Simulation summary

Si–N bond cleavage in the silicon nitride cluster model Si(NH2)F2-N(SiH3)2 by two HF molecules in aqueous solution, 3 additional explicit water molecules, 1 M preassociated etchant, associative pathway / PBE0-D3(BJ)/SMD//B3LYP-D4 (remark: this method missed its lab check) / Gibbs energy of the reactant complex relative to the separated reactants (25 °C) 31.9 kJ/mol / Gibbs energy of the first intermediate relative to the separated reactants (adduct, 25 °C) -28.2 kJ/mol / Gibbs energy of the second transition state relative to the separated reactants (Si-F forms and H transfer, 25 °C) -15.6 kJ/mol / Gibbs energy of the second intermediate relative to the separated reactants (adduct, 25 °C) -43.9 kJ/mol / Gibbs energy of the third transition state relative to the separated reactants (2 H transfers, 25 °C) -38.0 kJ/mol / Gibbs energy of the third intermediate relative to the separated reactants (adduct, 25 °C) -81.8 kJ/mol
the aqueous oxidation of the Si-Si bond of SiH(OH)-Si on an edge of a ten-atom cage cut from silicon and capped with H, as on a (100) face (a cluster model of silicon) by peracetic acid with HF, 3 further explicit waters, etchant at 1 mol/L, its parts already together, multistep oxidation / r2SCAN-D4/SMD//B3LYP-D4 (remark: this method missed its lab check) / Gibbs energy of the reactant complex relative to the separated reactants (25 °C) 19.1 kJ/mol / Gibbs energy of the first transition state relative to the separated reactants (Si-O forms and H transfer, 25 °C) 60.4 kJ/mol / Gibbs energy of the intermediate relative to the separated reactants (adduct, 25 °C) 53.8 kJ/mol / Gibbs energy of the second transition state relative to the separated reactants (Si-O forms, Si-Si breaks and O-O breaks, 25 °C) 42.7 kJ/mol / Gibbs energy of the product complex relative to the separated reactants (25 °C) -477.0 kJ/mol
aqueous-phase hydrolysis of the In-As linkage by water in the In(OH)2(H2O)-AsH2 cluster representing InAs, no additional explicit H2O molecules, 1 mol/L etchant, hydrolytic route / ωB97M-V/C-PCM//B3LYP-D4 (remark: this method missed its lab check; includes the metal's uptake of water; the metal may hold too few waters) / Gibbs energy of the reactant complex relative to the separated reactants (25 °C) -1.5 kJ/mol / Gibbs energy of the first transition state relative to the separated reactants (2 H transfers, 25 °C) 124.5 kJ/mol / Gibbs energy of the intermediate relative to the separated reactants (with the bond whole and no new group other than water on the metal, 25 °C) 64.3 kJ/mol / Gibbs energy of the product complex relative to the separated reactants (25 °C) 81.9 kJ/mol
Si–H bond-breaking reaction in the aqueous acid hydrolysis of SiF3-H by H3O⁺, 3 additional explicit water molecules, 1 M etchant, associative mechanism / ωB97M-V/SMD//B3LYP-D4 (remark: this method missed its lab check; probably too high, as the hydronium must stay beside the bond) / Gibbs energy of the reactant complex relative to the separated reactants (25 °C) 35.3 kJ/mol / Gibbs energy of the first transition state relative to the separated reactants (2 Si-O bonds form and H transfer, 25 °C) 86.9 kJ/mol / Gibbs energy of the intermediate relative to the separated reactants (adduct, 25 °C) 60.9 kJ/mol / Gibbs energy of the second transition state relative to the separated reactants (Si-H breaks and H transfer, 25 °C) 105.3 kJ/mol / Gibbs energy of the product complex relative to the separated reactants (25 °C) -40.3 kJ/mol
the aqueous cleavage of the Si-Cl bond of Si(SiH3)3-Cl (a cluster model of silicon after a halogen's etch) by HF2⁻, 3 further explicit waters, etchant at 1 mol/L, associative path / PBE0-D3(BJ)/SMD//B3LYP-D4 (remark: this method missed its lab check) / Gibbs energy of the reactant complex relative to the separated reactants (25 °C) 28.3 kJ/mol / Gibbs energy of the first transition state relative to the separated reactants (Si-F forms, 25 °C) 32.2 kJ/mol / Gibbs energy of the intermediate relative to the separated reactants (adduct, 25 °C) -1.0 kJ/mol / Gibbs energy of the product complex relative to the separated reactants (25 °C) -16.9 kJ/mol
the aqueous cleavage of the Mo-N bond of MoO2(OH)-NHMoO2OH (a cluster model of the oxidised surface of a nitride of Mo) by HF with H3O⁺, 3 further explicit waters, etchant at 1 mol/L, its parts already together, a path on which the metal first binds the new group / PBE0-D3(BJ)/SMD//B3LYP-D4 (remark: this method missed its lab check; includes the metal's uptake of water; the metal may hold too few waters; forms with a further bridge, which can be much lower, were left out) / Gibbs energy of the reactant complex relative to the separated reactants (25 °C) 15.6 kJ/mol / Gibbs energy of the first transition state relative to the separated reactants (Mo-F forms and H transfer, 25 °C) 27.7 kJ/mol / Gibbs energy of the intermediate relative to the separated reactants (with the bond whole and a new group other than water on the metal, 25 °C) -17.2 kJ/mol / Gibbs energy of the second transition state relative to the separated reactants (Mo-N breaks, 25 °C) 11.5 kJ/mol / Gibbs energy of the product complex relative to the separated reactants (25 °C) -72.5 kJ/mol
aqueous oxidation of the Si-H bond of an edge SiH-H group on an H-capped ten-atom silicon cage modelling the Si(100) face, by H2O2 with HF, 3 extra explicit H2O, preassociated etchant at 1 mol/L, concerted oxidation / ωB97M-V/C-PCM//B3LYP-D4 (remark: this method missed its lab check) / Gibbs energy of the reactant complex relative to the separated reactants (25 °C) 29.6 kJ/mol / Gibbs energy of the transition state relative to the separated reactants (Si-O forms, H-O forms, Si-H breaks, O-O breaks and 4 H transfers, 25 °C) 146.9 kJ/mol / Gibbs energy of the product complex relative to the separated reactants (25 °C) -389.7 kJ/mol
the aqueous cleavage of the Si-Si bond of SiF3-SiH2PH2 (a cluster model of phosphorus-doped silicon) by water, 3 further explicit waters, in pure water, associative path / ωB97M-V/SMD//B3LYP-D4 (remark: this method missed its lab check) / Gibbs energy of the reactant complex relative to the separated reactants (25 °C) 19.3 kJ/mol / Gibbs energy of the first transition state relative to the separated reactants (Si-O forms and H transfer, 25 °C) 46.7 kJ/mol / Gibbs energy of the intermediate relative to the separated reactants (adduct, 25 °C) 14.1 kJ/mol / Gibbs energy of the second transition state relative to the separated reactants (Si-Si breaks and H transfer, 25 °C) 90.4 kJ/mol / Gibbs energy of the product complex relative to the separated reactants (25 °C) -91.2 kJ/mol